## the reaction HCOOH* → COOH* + H* on Mo(110) precovered with 10.7 O per nm², 1.12 nm² cell
RPBE//rev-vdW-DF2 results
remark: the layer has a lower arrangement that the search missed; the barrier may be far too high, as the path may not begin at the reactant's lowest pose; counts from the reactant's rearranged layer; the top may be too high, as its layer is in a higher form than the reactant's
change in transition-state energy from the clean surface, with both energies relative to the gas: 1.03 eV

## elementary step CH₃CH₂OH* → CH₃CHOH* + H* over Ru(0001) in the presence of 1.3 adsorbed PhEt molecules per nm², 1.59 nm² cell, PhEt: ethylbenzene
rev-vdW-DF2 results
remark: this method missed its lab check on clean surfaces' barriers; the clean surface's cell may differ in width
change in transition-state energy from the clean surface, with both energies relative to the gas: 0.29 eV

## reaction Ir(MeCp)(chd)* → Ir(cyclo[C(CH2)CHCHCHCH])(chd)* + H* on Ir(111) precovered with 3.7 NH per nm², 1.61 nm² cell, chd: 1,3-cyclohexadiene
RPBE//rev-vdW-DF2 results
remark: the search may have missed a lower arrangement of the layer; it binds differently on the clean surface
change in transition-state energy from the clean surface, with both energies relative to the gas: 0.56 eV

## step H₂O* + Cl* → HCl* + OH* on Rh(111) with a preadsorbed Cl coverage of 6.0 nm⁻², 1.01 nm² cell
r²SCAN+rVV10//rev-vdW-DF2 results
remark: the same calculation in rev-vdW-DF2 missed its lab check on clean surfaces' barriers; the barrier may be too high, as the path starts above the reactants' lowest state; the slab's lower magnetic state isn't used; the clean surface's value is doubtful
change in transition-state energy from the clean surface, with both energies relative to the gas: 0.57 eV

## the reaction Ni(iPr-amd)2* → Ni(CH3CH(CH2)NC(CH3)NCH(CH3)CH3)(iPr-amd)* + H* on Al/Ni-terminated NiAl(110) precovered with 0.6 iPr-amd per nm², 1.64 nm² cell, iPr-amd: N,N'-diisopropylacetamidinate
RPBE//rev-vdW-DF2 results
remark: the clean surface was searched harder than the layer
change in transition-state energy from the clean surface, with both energies relative to the gas: 0.92 eV